DFT results

cubic calcium fluoride, diffusion of interstitial tin, path: the lowest for long-range travel, charge 0 by GGA-PBEsol (remark: depends on the cell's size; not checked against measurements) => E$_m$ 1.05 eV
diffusion of the Co vacancy along the coincidence interface of B20 CoSi(001) with two sheets of graphene, matched at 4:15 surface cells, rotated by 15°, graphene strained by 0.8% and -3% by rev-vdW-DF2 (remark: the same calculation in r2SCAN missed its lab check; an idealized interface; not relaxed in its magnetic state; the interface was relaxed in a higher electronic state) => ΔE$_m$ ([100]) 1.76 eV
diffusion of the W vacancy along the (112)[1-10] symmetric tilt grain boundary in C11b WSi2 by GGA-PBEsol (remark: not checked against measurements) => ΔE$_m$ ([1$\bar{1}$0]) 3.64 eV
TiSi2 (space group Cmcm), Ca migration by the vacancy mechanism, on Si's site, paired with a vacancy of Si, axes a < c < b by RPBE on r2SCAN geometries (remark: not checked against measurements; activation energies built on it missed their lab check) => migration barrier E$_m$ (∥ [100]) 1.74 eV, upper bound on E$_m$ for in-plane migration in (010) 1.86 eV, upper bound on the 3D migration barrier 3.05 eV, highest saddle-point energy for solute jumps, relative to the most stable solute–vacancy pair 1.74 eV
Al$_3$Ru$_2$ (space group I4/mmm, No. 139), vacancy-mediated ruthenium self-diffusion, diffusion of the material's own atoms by PBEsol on r2SCAN geometries (remark: not checked against measurements; activation energies built on it missed their lab check) => E$_m$ in the (001) plane 3.09 eV, upper bound on the 3D migration barrier 6.66 eV
diffusion of the pair of substitutional C and a vacancy on Si sites along the Σ5 (310)[001] symmetric tilt grain boundary in fluorite CoSi2 by RPBE (remark: not checked against measurements; a path might leave an antisite behind; a lower path may exist) => ΔE$_m$ ([1$\bar{3}$0]) 3.27 eV
ZrC (zirconium monocarbide) (space group Fm$\bar{3}$m, No. 225), vacancy-assisted chromium migration, Zr-site substitutional–vacancy pair, vacancy also on the Zr site by r²SCAN (remark: not checked against measurements; a lower path may be missing; activation energies built on it missed their lab check) => barrier to long-range 3D migration 4.85 eV, highest saddle-point energy for solute jumps, relative to the most stable solute–vacancy pair 4.85 eV
NbB$_2$ (niobium diboride) (space group P6/mmm, No. 191), vacancy-assisted tin migration, Nb-site substitutional–vacancy pair, vacancy also on the Nb site by optB86b-vdW on r2SCAN geometries (remark: not checked against measurements; activation energies built on it missed their lab check) => E$_m$ in the (001) plane 4.86 eV, upper bound on the 3D migration barrier 8.03 eV, highest saddle-point energy for solute jumps, relative to the most stable solute–vacancy pair 0.88 eV
RuAl (ruthenium aluminide) (space group Pm$\bar{3}$m, No. 221), vacancy-assisted iridium migration, Al-site substitutional–vacancy pair, vacancy also on the Al site by r²SCAN (remark: not checked against measurements; an upper bound; activation energies built on it missed their lab check) => barrier to long-range 3D migration 4.00 eV, highest saddle-point energy for solute jumps, relative to the most stable solute–vacancy pair 1.97 eV
diffusion of the pair of substitutional O and a vacancy on N sites along the (10-12) twin boundary in WC-type TaN by RPBE (remark: not checked against measurements; not relaxed in its magnetic state) => ΔE$_m$ ([1$\bar{2}$10]) 3.18 eV, migration barrier along the easiest direction, referenced to bulk -0.34 eV, migration barrier in the easiest direction minus the bulk's, plus the segregation energy -3.16 eV
diffusion of the Al self-interstitial in bulk corundum Al2O3, with charge +3 by GGA-PBEsol (remark: the same calculation in r2SCAN missed its lab check; no finite-size charge correction) => migration energy barrier 1.35 eV
W$_2$C (tungsten semicarbide) (space group P$\bar{3}$1m, No. 162), diffusion of interstitial tantalum by PBEsol on r2SCAN geometries (remark: not checked against measurements) => migration barrier E$_m$ (∥ [001]) 1.88 eV, barrier to long-range 3D migration 1.92 eV, solution energy at the highest saddle point, relative to bulk Ta 7.25 eV, energy of the true interstitial relative to the lowest-energy configuration, in which it occupies a host site 0.73 eV, migration barrier for purely interstitial diffusion, without occupying a host lattice site 1.19 eV
ZrSi2 (space group Cmcm), Li migration by the vacancy mechanism, on Si's site, paired with a vacancy of Si, axes c < a < b by PBEsol on r2SCAN geometries (remark: not checked against measurements; activation energies built on it missed their lab check) => migration barrier E$_m$ (∥ [001]) 1.11 eV, upper bound on E$_m$ for in-plane migration in (010) 1.18 eV, upper bound on the 3D migration barrier 1.81 eV, highest saddle-point energy for solute jumps, relative to the most stable solute–vacancy pair 0.96 eV
RhSi (rhodium silicide) (space group Pnma, No. 62), vacancy-assisted beryllium migration, at a Si lattice site with a paired Si vacancy, cell axes ordered b < a < c by RPBE on r2SCAN geometries (remark: not checked against measurements; activation energies built on it missed their lab check) => migration barrier E$_m$ (∥ [010]) 0.74 eV, upper bound on the 3D migration barrier 1.57 eV, highest saddle-point energy for solute jumps, relative to the most stable solute–vacancy pair 0.74 eV
diffusion of the pair of substitutional Cl and a vacancy on Si sites along the Σ5 (310)[001] symmetric tilt grain boundary in fluorite NiSi2 by GGA-PBEsol (remark: not checked against measurements; a lower path may exist) => ΔE$_m$ ([001]) 1.41 eV, ΔE$_m$ ([1$\bar{3}$0]) 2.01 eV, migration barrier along the easiest direction, referenced to bulk -0.19 eV, migration barrier in the easiest direction minus the bulk's, plus the segregation energy -0.87 eV
MoC (space group P-6m2), Cd migration by the vacancy mechanism, on C's site, paired with a vacancy of C by RPBE on r2SCAN geometries (remark: not checked against measurements; an upper bound; activation energies built on it missed their lab check) => E$_m$ in the (001) plane 2.36 eV, upper bound on the 3D migration barrier 4.01 eV, highest saddle-point energy for solute jumps, relative to the most stable solute–vacancy pair 1.49 eV